Calculated properties

Crystal, System, Theory, Remark, Decadic logarithm of the precursor uptake rate on TiN covered with NH divided by that on Si3N4 at 550 °C
"TiN(111), with a full layer of NH in the places of the next N versus amorphous Si3N4 with 4.3 NH2 and 4.3 NH per nm²", "initial uptake of MoF6 with no inhibitor, precursor at 10 Pa", transition-state theory on rev-vdW-DF2//r2SCAN+rVV10 (no better than guessing on published processes), "this method missed its lab check on sticking probabilities; first steps on ideal surfaces, not a film's selectivity; one patch of a glass that a learned potential made; the slab has a lower form; this approach missed its lab check on selectivity; uptake on NH-covered TiN may be too high", -1.7